First-principles data

Task: estimate the r2SCAN+D4 result for the (11-20) surface of InGaAsP (P3m1) (8.3 Å film).
Answer: electron affinity 3.8 eV

Task: estimate the PBE+D3(BJ) result for a sheet of BiGaCS (R3m) (1 layer) (remark: doubtful).
Answer: electron affinity 4.5 eV